At the r²SCAN+rVV10 level, BaAg2SiSe4 (space group I-42m) shows a density of 5.63 g/cm³, an energy above competing phases of -10 meV/atom and a cohesive energy of 3.94 eV/atom. When it is measured, the density is 5.631 g/cm³ (tetragonal, calculated from X-ray cell). At the r²SCAN+U level, sodium iron double tungstate (NaFeW2O8) (space group P2/c) shows a density of 6.76 g/cm³ and an energy above competing phases of -15 meV/atom. At the r²SCAN+rVV10 level, B2 YRh shows a density of 8.09 g/cm³, an energy above competing phases of -86 meV/atom, a cohesive energy of 5.95 eV/atom and a states at Fermi level of 0.43 per eV per atom. According to r²SCAN+rVV10, BaAu2SnS4 (space group C2221) has a density of 6.40 g/cm³, an energy above competing phases of -11 meV/atom and a cohesive energy of 4.09 eV/atom. Measurements on it find a density of 6.418 g/cm³ (X-ray density). According to r2SCAN, Bi3Mo2AsO12 (space group P1) has a density of 7.15 g/cm³, an energy above competing phases of 13 meV/atom and a cohesive energy of 4.76 eV/atom. According to r²SCAN+rVV10, LiCeF5 (space group I41/a) has a density of 4.62 g/cm³, an energy above competing phases of -14 meV/atom and a cohesive energy of 5.28 eV/atom. At the r²SCAN+rVV10 level, Ag2HgSnSe2S2 (space group C2) shows a density of 6.11 g/cm³, an energy above competing phases of 29 meV/atom and a cohesive energy of 3.04 eV/atom. According to optB86b-vdW, Hf2NbTe2 (space group I4/mmm) has a density of 9.86 g/cm³, an energy above competing phases of -29 meV/atom and a states at Fermi level of 0.45 per eV per atom. According to r²SCAN+U, ZnPt3O6 (space group Cmmm) has a density of 11.06 g/cm³ and an energy above competing phases of -33 meV/atom. According to r²SCAN+rVV10, CaZnSe2 (space group Pmn21) has a density of 4.61 g/cm³ and a cohesive energy of 3.77 eV/atom. According to r2SCAN, NbMoB3 (space group Cmcm) has a density of 7.61 g/cm³, an energy above competing phases of -6 meV/atom, a cohesive energy of 6.80 eV/atom and a states at Fermi level of 0.33 per eV per atom. At the r2SCAN level, Ba4Nb3O12 (space group P63mc) shows a density of 5.99 g/cm³, an energy above competing phases of 84 meV/atom, a cohesive energy of 6.28 eV/atom and a states at Fermi level of 0.34 per eV per atom. According to r²SCAN+rVV10, K2TeO4 (space group P21/c) has a density of 3.90 g/cm³ and a cohesive energy of 3.86 eV/atom. According to r2SCAN, Ca2In3Sn3 (space group R-3m) has a density of 6.16 g/cm³, an energy above competing phases of 54 meV/atom, a cohesive energy of 3.01 eV/atom and a states at Fermi level of 0.37 per eV per atom. At the r2SCAN level, Fe2TiAl (space group Fm-3m) shows a density of 6.26 g/cm³, an energy above competing phases of 40 meV/atom and a states at Fermi level of 0.57 per eV per atom. According to r2SCAN, Hf2TcIr (space group Fm-3m) has a density of 15.66 g/cm³, an energy above competing phases of -88 meV/atom, a cohesive energy of 7.45 eV/atom and a states at Fermi level of 0.15 per eV per atom. At the r²SCAN+rVV10 level, GeSiSe3 (space group C2/m) shows a density of 4.45 g/cm³, an energy above competing phases of 63 meV/atom and a cohesive energy of 3.73 eV/atom. According to r2SCAN, Ca2RuGe2 (space group C2/m) has a density of 5.01 g/cm³, an energy above competing phases of 36 meV/atom, a cohesive energy of 4.27 eV/atom and a states at Fermi level of 0.54 per eV per atom. According to r2SCAN, Ti4GaAl5 (space group P4/m) has a density of 4.15 g/cm³ and a states at Fermi level of 0.56 per eV per atom. According to r²SCAN+rVV10, LiRuIn2 (space group Fm-3m) has a density of 8.39 g/cm³, an energy above competing phases of 50 meV/atom, a cohesive energy of 3.60 eV/atom and a states at Fermi level of 0.48 per eV per atom. At the r²SCAN+rVV10 level, HgInAsSe (space group R3m) shows a density of 6.83 g/cm³, an energy above competing phases of 24 meV/atom, a cohesive energy of 2.61 eV/atom and a states at Fermi level of 0.00 per eV per atom. According to r²SCAN+rVV10, CaB2C2 (space group I4/mcm) has a density of 2.72 g/cm³, an energy above competing phases of -80 meV/atom and a cohesive energy of 6.49 eV/atom. According to r2SCAN, Rb2KAlF6 (space group Fm-3m) has a density of 3.60 g/cm³, an energy above competing phases of -19 meV/atom and a cohesive energy of 4.57 eV/atom. Experiment gives it a density of 3.554 g/cm³ (elpasolite, single crystal, 293 K, X-ray density, single-crystal X-ray diffraction). At the r²SCAN+rVV10 level, Mg3ZnTe4 (space group P-43m) shows a density of 4.20 g/cm³, an energy above competing phases of 15 meV/atom and a cohesive energy of 3.03 eV/atom.